At the SevenNet-0 (machine-learned potential) level, SiGe11 (C222) shows an E_f of -0.01 eV per atom. At the DFT-HSE06 level, BiPd2Te3 (P-3m1) shows an E_f of -0.40 eV per atom. According to DFT-r2SCAN, In2Zr5C3 (R-3m) has an E_f of -0.92 eV per atom. As measured, NiAl (Pm-3m) has a formation enthalpy of -0.60927 eV/atom (298 K, solid alloy from solid Ni and Al). According to DFT-PBEsol, NiAl (Pmmn) has an E_f of -0.62 eV per atom. According to MACE-MPA-0 (machine-learned potential), Pt2PdFe2Mn (P4mm) (remark: not the ground state) has an E_f of -0.20 eV per atom. According to SevenNet-0+D3(BJ) (machine-learned potential), C10H2F2O2S2 (C2/c) has an E_f of -0.28 eV per atom. According to DFT-HSE06, SnFeLaBaO6 (Pc) (remark: not the ground state) has an E_f of -2.44 eV per atom. According to mBEEF, Be3CdS3Se (Pmm2) has an E_f of -0.94 eV per atom.